DFT results

crystal; space group; theory; result
AlNb6Sn; Amm2, #38; r²SCAN; "elastic constant (C11) 295 GPa; elastic constant (C12) 142 GPa; elastic constant (C13) 84.5 GPa; elastic constant (C22) 234 GPa; elastic constant (C23) 117 GPa; elastic constant (C33) 282 GPa"
SeSr2Te; R-3m, #166; r²SCAN+rVV10; "elastic constant (C11) 74.2 GPa; elastic constant (C12) 20.7 GPa; elastic constant (C13) 28.4 GPa; elastic constant (C33) 66.9 GPa; elastic constant (C44) 35.2 GPa; elastic constant (C14) 10.7 GPa"
B2Ru2Sm; Fddd, #70; r²SCAN; "elastic constant (C44) 44.0 GPa; elastic constant (C55) 49.8 GPa; elastic constant (C66) 91.1 GPa"
SiSeS; Ima2; r²SCAN+rVV10; "elastic constant (C44) 10.1 GPa; elastic constant (C55) 0.5 GPa; elastic constant (C66) 5.2 GPa"
VMnGaC; P-3m1; r²SCAN; "elastic constant (C11) 318 GPa; elastic constant (C12) 78.6 GPa; elastic constant (C13) 116 GPa; elastic constant (C33) 318 GPa; elastic constant (C44) 122 GPa; elastic constant (C14) -2.9 GPa"
C8H12Li2N2O13; P21/m, #11; r²SCAN+rVV10; "elastic constant (C11) 30.5 GPa; elastic constant (C12) 18.1 GPa; elastic constant (C13) 25.2 GPa; elastic constant (C22) 88.5 GPa; elastic constant (C23) 42.6 GPa; elastic constant (C33) 65.1 GPa"
Rh6ZnGa5; Cmmm; r²SCAN; "elastic constant (C11) 339 GPa; elastic constant (C12) 146 GPa; elastic constant (C13) 153 GPa; elastic constant (C22) 338 GPa; elastic constant (C23) 152 GPa; elastic constant (C33) 329 GPa"
BiCa2Pd2; Immm, #71; r²SCAN; "elastic constant (C44) 14.4 GPa; elastic constant (C55) 20.0 GPa; elastic constant (C66) 35.8 GPa"
Ba3Au2Zn2As4; P-3m1; r²SCAN+rVV10; "elastic constant (C11) 118 GPa; elastic constant (C12) 43.6 GPa; elastic constant (C13) 32.3 GPa; elastic constant (C33) 95.5 GPa; elastic constant (C44) 30.8 GPa; elastic constant (C14) -4.0 GPa"
AlSb2Ti5; I4/mcm, #140; r²SCAN; "elastic constant (C11) 240 GPa; elastic constant (C12) 94.6 GPa; elastic constant (C13) 61.5 GPa; elastic constant (C33) 217 GPa; elastic constant (C44) 59.5 GPa; elastic constant (C66) 87.0 GPa"
IrPd8; I4/mmm, #139; r²SCAN; "elastic constant (C11) 301 GPa; elastic constant (C12) 120 GPa; elastic constant (C13) 168 GPa; elastic constant (C33) 250 GPa; elastic constant (C44) 96.0 GPa; elastic constant (C66) 43.4 GPa"
Sr8Mn2FeN8; C2/m; r²SCAN; "elastic constant (C11) 102 GPa; elastic constant (C12) 38.5 GPa; elastic constant (C13) 39.0 GPa; elastic constant (C22) 144 GPa; elastic constant (C23) 43.4 GPa; elastic constant (C33) 114 GPa"
AlY2Zn; Fm-3m, #225; r²SCAN; "elastic constant (C11) 99.9 GPa; elastic constant (C12) 49.5 GPa; elastic constant (C44) 64.9 GPa"
SrLaAsSe; R3m; r²SCAN+rVV10; "elastic constant (C11) 104 GPa; elastic constant (C12) 29.3 GPa; elastic constant (C13) 36.8 GPa; elastic constant (C33) 87.3 GPa; elastic constant (C44) 43.0 GPa; elastic constant (C14) 12.3 GPa"
P2TeO6F2; P-3; r²SCAN+rVV10; "elastic constant (C11) 60.5 GPa; elastic constant (C12) 6.2 GPa; elastic constant (C13) 16.2 GPa; elastic constant (C33) 31.4 GPa; elastic constant (C44) 15.5 GPa; elastic constant (C14) -7.6 GPa"
Ag2AlS4Sr; I222, #23; r²SCAN; "elastic constant (C11) 119 GPa; elastic constant (C12) 53.9 GPa; elastic constant (C13) 39.5 GPa; elastic constant (C22) 98.1 GPa; elastic constant (C23) 34.2 GPa; elastic constant (C33) 69.4 GPa"
AlCo6Ti5; Immm, #71; r²SCAN; "elastic constant (C44) 106 GPa; elastic constant (C55) 94.5 GPa; elastic constant (C66) 106 GPa"
trirutile Al2O6Te; -; r²SCAN; "elastic constant (C11) 328 GPa; elastic constant (C12) 177 GPa; elastic constant (C13) 137 GPa; elastic constant (C33) 512 GPa; elastic constant (C44) 156 GPa; elastic constant (C66) 234 GPa"
Nb5Ru4Ta; C2/m, #12; r²SCAN; "elastic constant (C44) 99.5 GPa; elastic constant (C55) 80.5 GPa; elastic constant (C66) 81.8 GPa; elastic constant (C15) -4.8 GPa; elastic constant (C25) 2.6 GPa; elastic constant (C35) 4.0 GPa"
Au5Pt3; Cmmm, #65; r²SCAN; "elastic constant (C44) 40.6 GPa; elastic constant (C55) 43.8 GPa; elastic constant (C66) 44.2 GPa"
Bi2GaMg4; P1, #1; r²SCAN; "elastic constant (C24) -3.5 GPa; elastic constant (C25) 2.8 GPa; elastic constant (C26) 4.9 GPa; elastic constant (C34) -2.9 GPa; elastic constant (C35) -0.8 GPa; elastic constant (C36) 6.6 GPa"
Ca6Pd5Sn; Immm; r²SCAN; "elastic constant (C11) 89.7 GPa; elastic constant (C12) 47.0 GPa; elastic constant (C13) 33.5 GPa; elastic constant (C22) 76.7 GPa; elastic constant (C23) 47.6 GPa; elastic constant (C33) 92.0 GPa"
Cs8In2O7; P21/c, #14; r²SCAN+rVV10; "elastic constant (C11) 68.1 GPa; elastic constant (C12) 24.2 GPa; elastic constant (C13) 21.4 GPa; elastic constant (C22) 57.1 GPa; elastic constant (C23) 24.6 GPa; elastic constant (C33) 48.9 GPa"
AsNiV; Pnma, #62; r²SCAN; "elastic constant (C44) 76.9 GPa; elastic constant (C55) 78.0 GPa; elastic constant (C66) 91.9 GPa"